DFT results

When Ga$_2$BO$_3$F$_3$ [P321] is calculated with r2SCAN meta-GGA, the crystallographic density D$_x$ is 4.97 g/cm^3, the ΔE vs. competing phases is -8 meV per atom and the cohesive energy of the solid is 5.17 eV per atom.

When FeKF$_3$ [I4/mcm] is calculated with r2SCAN+U, the crystallographic density D$_x$ is 3.60 g/cm^3 and the ΔE vs. competing phases is -25 meV per atom.

When GaFeCl$_6$ [P2/c] is calculated with r2SCAN+U, the crystallographic density D$_x$ is 2.30 g/cm^3 and the ΔE vs. competing phases is 13 meV per atom.

When Fe$_2$NaO$_3$ [C2/m] is calculated with r2SCAN+U, the crystallographic density D$_x$ is 4.84 g/cm^3, the ΔE vs. competing phases is 48 meV per atom and the density of states at the Fermi energy is 0.26 per eV per atom.